First-principles data

- Sc10In3Te3 in P-62m, neutral Sc-on-In antisite, 32-atom cell: PBEsol density of states N(E) averaged over approximately E<sub>F</sub> ± 0.4 eV 0.973 states/eV per atom
- Mg2Ge in P31m: HSE06 density of states N(E) averaged over approximately E<sub>F</sub> ± 0.4 eV 0.169 states/eV per atom
- Sc<sub>4</sub>SbTe<sub>3</sub> in Cmmm: optB88-vdW density of states N(E) averaged over approximately E<sub>F</sub> ± 0.4 eV 0.732 states/eV per atom
- Sr<sub>2</sub>Au<sub>3</sub>Ga<sub>6</sub> in P31m, neutral Au<sub>i</sub>, 33-atom cell: PBEsol density of states N(E) averaged over approximately E<sub>F</sub> ± 0.4 eV 0.403 states/eV per atom
- HfZrTaSi<sub>6</sub> in P2: TASK density of states N(E) averaged over approximately E<sub>F</sub> ± 0.4 eV 0.237 states/eV per atom
- FeAlSi in I4mm: HSE06 density of states N(E) averaged over approximately E<sub>F</sub> ± 0.4 eV 0.116 states/eV per atom, spin polarisation of the electronic states near the Fermi level 99.65 %, maximum site-projected spin moment 1.474 μ_B
- C15 TiCo<sub>2</sub> in Fd-3m, Hf<sub>Ti</sub>, 1 in 8: SG4 density of states N(E) averaged over approximately E<sub>F</sub> ± 0.4 eV 1.382 states/eV per atom
- BaHf<sub>3</sub>N<sub>4</sub> in P6<sub>3</sub>/mmc, P<sub>N</sub> (3-fold site), 1 in 24: r2SCAN density of states N(E) averaged over approximately E<sub>F</sub> ± 0.4 eV 0.261 states/eV per atom
- ZrCu<sub>2</sub>Ga in Fm-3m, Al<sub>Ga</sub>, 1 in 8: rev-vdW-DF2 density of states N(E) averaged over approximately E<sub>F</sub> ± 0.4 eV 0.302 states/eV per atom
- Hf<sub>4</sub>Zr<sub>3</sub>N<sub>8</sub> in C2/m, neutral Vac<sub>N</sub> (next to 2 Hf and 3 Zr), 30-atom cell: PBEsol density of states N(E) averaged over approximately E<sub>F</sub> ± 0.4 eV 0.236 states/eV per atom
- Ba<sub>2</sub>Pt<sub>3</sub>CuGe<sub>4</sub> in C222: optB88-vdW density of states N(E) averaged over approximately E<sub>F</sub> ± 0.4 eV 0.508 states/eV per atom
- antiperovskite Yb<sub>3</sub>PbO, Sc<sub>Yb</sub>, 4.17% Sc: HSE06 (remark: doubtful) density of states N(E) averaged over approximately E<sub>F</sub> ± 0.4 eV 0.085 states/eV per atom
- Ba<sub>2</sub>AuZn<sub>3</sub> in Fmmm, neutral Vac<sub>Ba</sub> (next to 2 Au and 10 Zn), 36-atom cell: r2SCAN density of states N(E) averaged over approximately E<sub>F</sub> ± 0.4 eV 0.659 states/eV per atom
- TaW<sub>3</sub>S<sub>2</sub>Se<sub>6</sub> in Pm, neutral Se<sub>W</sub> (site 2 of 3), 24-atom cell: r²SCAN+rVV10 density of states N(E) averaged over approximately E<sub>F</sub> ± 0.4 eV 0.168 states/eV per atom
- Y<sub>2</sub>ScGa<sub>9</sub> in P4/mmm: HISS density of states N(E) averaged over approximately E<sub>F</sub> ± 0.4 eV 0.319 states/eV per atom
- Zr<sub>3</sub>PdZn<sub>2</sub> in P4/mmm, neutral Vac<sub>Pd</sub>, 24-atom cell: LDA density of states N(E) averaged over approximately E<sub>F</sub> ± 0.4 eV 0.838 states/eV per atom